First-principles data

Task: estimate the DD-r2SCAN result for the H-F pair (H$_{\mathrm{i}}$–F$_{\mathrm{i}}$) in monoclinic HfO$_{2}$ [P2$_{1}$/c] (μ$_{tot}$(q = +1) = 1 μB, μ$_{tot}$(q = 0) = 0 μB) (remark: such values missed their lab check).
Answer: vertical emission energy if radiative (electron capture at charge +1) 3.42 eV